We ran GW (G₀W₀@PBEsol) on HfSnO4 [P-4m2] and found that its calculated Eg is 3.1 eV. When Tl2LiBiCl6 [P4/mmm] (fixed Cs2LiBiCl6 cell) is calculated with DFT-PBEsol, the average nearest-neighbor distance is 2.783 Å and the average of the 17 shortest interatomic distances from the Tl site is 3.928 Å.